Calculated properties

HSE06 run on m-HfO2, N_i–Ta_Hf pair (remark: Ta_Hf–N_i(-2) can rearrange into a lower defect; Ta_Hf–N_i can rearrange into a lower defect; N_i(-3) can rearrange into a lower defect; the host may rearrange around N_i(-3); N_i can rearrange into a lower defect) finished: binding energy (positive if they attract) (Ta_Hf(+1) + N_i(-3) → Ta_Hf–N_i(-2)) = 1.10 eV